PBEsol gives IrGdLiH6 in F-43m an energy to promote an f electron to empty band states (Hubbard-I limit) of 9.3 eV.